First-principles data

SCAN+rVV10 predicts that monoclinic Ta4Se3S5 (Cm) has a mean atomic volume of 20.8 A^3/atom.
BEEF-vdW gives a cadmium-for-thallium substitution (8-fold site) in tetragonal Tl3CoCl5 (I4/mcm) (1 in every 12 substituted) a total spin moment per cell of 11 Bohr magnetons and a highest spin moment of any atom of 2.335 Bohr magnetons.
LDA predicts that a (110)-oriented surface of monoclinic Ta5Ru (C2/m) (thickness t = 9.2 Å) has a calculated bandgap energy of 0.00 eV.
r2SCAN gives the (11-20) surface of Ir2InO6 (P-31m) (5.1 Å film) an electron affinity (EA) of 5.62 eV.
HSE06 predicts that a manganese-for-copper substitution in cubic MgCu4Bi (F-43m) (1 in every 16 substituted) (remark: doubtful) has a substitution energy E_sub of 0.18 eV.
r2SCAN predicts that a (11-20)-oriented surface of rhombohedral RbTmO2 (R-3m) (thickness t = 3.4 Å) has a valence band maximum below the vacuum level of 3.52 eV.
r²SCAN+D3(BJ) predicts that an oxygen-for-chlorine substitution (site 3 of 3) in triclinic TiN3Cl3 (P-1) (16.7% O substitution) has a lattice parameter a of 5.765 angstrom, an avg. dopant–NN distance of 1.782 angstrom and a lattice volume change on a per-atom basis of -4.057 %.
PBEsol gives monoclinic Mn3FeB2C2 (Pm) (remark: doubtful: two programs disagree under PBEsol) a mixing energy relative to Mn3FeB4 and Mn3FeC4 in the Pm structure of 35.08 meV/atom.
HSE06 predicts that a neutral arsenic interstitial in triclinic InGa3Al2As6 (P1) (24-atom supercell, referenced to the pure elements) (remark: doubtful: it includes the strain energy of another functional's geometry) has an E_f of 3.47 eV.
OFR2 gives a bromine-for-iodine substitution (site 3 of 3) in monoclinic LuSbI6 (C2) (1 in every 24 substituted) a calculated maximum bandgap in the neighbourhood of the Fermi energy of 2.465 eV and a calculated E_LUMO − E_HOMO of 2.465 eV.
HSE06 predicts that an antimony-for-selenium substitution in monoclinic Nb3WSeTe7 (Cm) (1 in every 4 substituted) (remark: doubtful: it includes the strain energy of another functional's geometry) has a substitution energy E_sub of 1.28 eV.
PBEsol predicts that a neutral Ge interstitial in GeSi2 (Pm) (24-atom cell) has a calculated E_LUMO − E_HOMO of 0.000 eV.
r2SCAN gives a (010)-oriented surface of triclinic PdGaF6 (P-1) (thickness t = 3.7 Å) a WF of 9.78 eV.
PET-OMat-S (machine-learned potential) predicts that a chlorine-for-selenium substitution in tetragonal Mg2CuGaSe4 (I-42m) (1 in every 20 substituted) has a substitution energy E_sub of -0.15 eV.
HSE06 predicts that a (110)-oriented surface of tetragonal RuCoCu2 (P4/mmm) (thickness t = 3.5 Å) has a WF of 4.73 eV.
PBEsol+SOC gives DySe (Fm-3m) a density of electronic states g(E) within roughly 0.2 eV on either side of the Fermi level of 3.353 states/eV per atom, a highest spin moment of any atom of 4.319 Bohr magnetons and a maximum absolute site-resolved orbital moment m_orb of 3.087 Bohr magnetons.